Simulation summary

We ran CCSD(T)//ωB97X-D3(BJ) on the gas-phase dissociative electron attachment e⁻ + InH(OEt) → InH⁻ + OEt (remark: not checked against measurements; a structure keeps a stray imaginary mode) and found that its thermochemical threshold at 0 K is 1.54 eV.